DFT results

Within WC, the (110) surface of NbVMo2 (space group Fm-3m) (8.8 Å film) is found to have a density of states N(E) averaged over approximately EF ± 0.2 eV of 0.972 states/eV per atom.
Within r2SCAN, Fe substituting for Cr in MgCrF6 (space group R-3) (1 in 4) is found to have a calculated electronic gap between occupied and empty levels of 0.000 eV.
Within PBEsol, Mg2Cd2Hg4Te7Se (space group I4mm) is found to have an E_f of -0.29 eV/atom.
Cu substituting for Sn in ilmenite CdSnO3 (space group R-3) (1 in 8) was studied in PBEsol+U, where its net spin magnetic moment per cell equals 1.004 μ_B and its maximum atom-resolved spin moment equals 0.702 μ_B.
a Sr4BiTe2Br(100) slab (space group I4/mmm) (16.4 Å thick film) was studied in r2SCAN, where its surface energy γ equals 0.34 J/m2.
The (110) surface of NbW3Mo2 (space group P4/mmm) (8.9 Å film) was studied in r²SCAN+SOC, where its calculated band gap Eg equals 0.00 eV.
Within rVV10, a 2D slab of Bi2Sb4S3Te6 (space group Cm) (layer count 2) is found to have an energy of cleavage of 0.41 J/m2.
A 2D slab of TaWS3Te (space group Cm) (layer count 2) was studied in mBEEF (remark: doubtful), where its vacuum work function equals 6.01 eV.
Within LDA+U, CsRb2CrF6 (space group Fm-3m) is found to have a maximum atom-resolved spin moment of 2.859 μ_B.
Within PBEsol, Mo at the W position (Mo_{W}) in WAl5 (space group P6_322) (1 of 6 replaced) is found to have a density of states N(E) averaged over approximately EF ± 0.4 eV of 0.197 states/eV per atom.
Within HSE06, a neutral Ni interstitial in Sc4RhNi2 (space group R-3m) (28-atom cell, from the pure elements) (remark: doubtful: it includes the strain energy of another functional's geometry) is found to have a formation energy of -0.99 eV.
SrPdSn (space group P-62m) was studied in mBEEF, where its density of states N(E) averaged over approximately EF ± 0.4 eV equals 0.441 states/eV per atom.